Computed values

[r2SCAN] CsSrBiBr6 [P312], (11-20) surface, 7.6 Å film: specific surface energy = 0.14 J/m²
[SG4] Pt₂GeBi [Pbcm], (100) surface plane, thickness t = 7.8 Å (remark: doubtful: it includes the strain energy of another functional's geometry): specific surface energy = 0.62 J/m²
[HSE12s] W2IrPt [P4/mmm], (110) surface, 3.9 Å film (remark: doubtful: it includes the strain energy of another functional's geometry): specific surface energy = 3.13 J/m²
[r2SCAN+SOC] Al₃AuSc₂ [P6₃/mmc], (10-10) surface plane, thickness t = 9.3 Å (remark: doubtful: it includes the strain energy of another functional's geometry): specific surface energy = 1.39 J/m²
[PET-MAD-S 1.6 (machine-learned potential)] Zr6N5 [C2/m], (110) surface, 9.3 Å film: specific surface energy = 2.50 J/m²
[r2SCAN] Bi₂Ti₆P [P-62m], (10-10) surface plane, thickness t = 12.5 Å: specific surface energy = 1.16 J/m²
[HSEsol] Ga₂Ru [Fddd], (001) surface plane, thickness t = 13.0 Å (remark: doubtful: it includes the strain energy of another functional's geometry): specific surface energy = 2.18 J/m²
[PET-MAD-S 1.6 (machine-learned potential)] Rh [R-3m], (0001) surface plane, thickness t = 6.5 Å: specific surface energy = 2.23 J/m²
[HISS] KFrI₂ [R-3m], (11-20) surface plane, thickness t = 13.0 Å (remark: doubtful: it includes the strain energy of another functional's geometry): specific surface energy = 0.15 J/m²
[HSE12s] Pd₂AsTe [P2₁/c], (010) surface plane, thickness t = 9.7 Å (remark: doubtful: it includes the strain energy of another functional's geometry): specific surface energy = 0.72 J/m²
[r2SCAN+D3(BJ)-ATM+SOC] CaSrNI [R-3m], (11-20) surface plane, thickness t = 9.6 Å (remark: doubtful: it includes the strain energy of another functional's geometry): specific surface energy = 0.71 J/m²
[N12] Sn₃Ag₂Se₈ [C2/m], (100) surface plane, thickness t = 12.5 Å (remark: doubtful: it includes the strain energy of another functional's geometry): specific surface energy = -0.10 J/m²
[r2SCAN] RhCaSi [P4/nmm], (100) surface plane, thickness t = 8.2 Å: specific surface energy = 1.21 J/m²
[BLYP] Tl2HfSe3 [P21/m], (010) surface, 7.9 Å film (remark: doubtful: it includes the strain energy of another functional's geometry): specific surface energy = 0.04 J/m²
[SevenNet-0 (machine-learned potential)] Ni₄PdCo [P3m1], (11-20) surface plane, thickness t = 5.1 Å: specific surface energy = 1.91 J/m²
[HSE03] AuAlS2 [P2/c], (010) surface, 14.1 Å film (remark: doubtful: it includes the strain energy of another functional's geometry): specific surface energy = 0.17 J/m²
[PBEsol] CoAsS [Pmn2₁], (010) surface plane, thickness t = 4.5 Å: specific surface energy = 1.96 J/m²
[WC] PbPo [Fm-3m], (001) surface, 16.4 Å film (remark: doubtful: it includes the strain energy of another functional's geometry): specific surface energy = 0.23 J/m²
[HSEsol] AlAuTa₂ [P4mm], (110) surface plane, thickness t = 6.0 Å (remark: doubtful: it includes the strain energy of another functional's geometry): specific surface energy = 2.25 J/m²
[mBEEF] GaTi₂ [Cmcm], (001) surface plane, thickness t = 6.8 Å (remark: doubtful: it includes the strain energy of another functional's geometry): specific surface energy = 1.88 J/m²
[PET-OMat-S (machine-learned potential)] ReLaK₂N₄ [I-4], (100) surface plane, thickness t = 6.1 Å: specific surface energy = 0.18 J/m²
[PET-OMAD-S (machine-learned potential)] Al₄CuPt [C2/m], (001) surface plane, thickness t = 14.1 Å: specific surface energy = 1.83 J/m²
[CHGNet 0.3.0 (machine-learned potential)] NiGeO₃ [R-3], (0001) surface plane, thickness t = 4.5 Å: specific surface energy = 0.62 J/m²
[PET-OMat-S+D3(BJ) (machine-learned potential)] Sr₃P₂ [P-3m1], (10-10) surface plane, thickness t = 8.8 Å: specific surface energy = 1.14 J/m²
[PET-OMat-S (machine-learned potential)] Al₆Cu₂CoRh [P3m1], (11-20) surface plane, thickness t = 8.1 Å: specific surface energy = 1.42 J/m²
[HSE06] GaZnAu₆Ba₂ [R-3m], (11-20) surface plane, thickness t = 10.3 Å (remark: doubtful: it includes the strain energy of another functional's geometry): specific surface energy = 0.57 J/m²
[MS1] MoTi₄ [I4/m], (100) surface plane, thickness t = 10.7 Å (remark: doubtful: it includes the strain energy of another functional's geometry): specific surface energy = 2.44 J/m²
[r2SCAN+SOC] SrRbCl₃ [Pnma], (001) surface plane, thickness t = 11.4 Å (remark: doubtful: it includes the strain energy of another functional's geometry): specific surface energy = 0.29 J/m²
[r2SCAN] Rh₈Ir [I4/mmm], (001) surface plane, thickness t = 3.8 Å: specific surface energy = 2.72 J/m²
[HSE06] InPtMg [F-43m], (110) surface plane, thickness t = 6.7 Å (remark: doubtful: it includes the strain energy of another functional's geometry): specific surface energy = 0.95 J/m²
[r2SCAN] Ta₃C₂ [R-3c], (10-11) surface plane, thickness t = 6.7 Å: specific surface energy = 3.42 J/m²
[HSE06] Bi₂Si₂O₇ [C2/m], (110) surface plane, thickness t = 11.1 Å: specific surface energy = 0.55 J/m²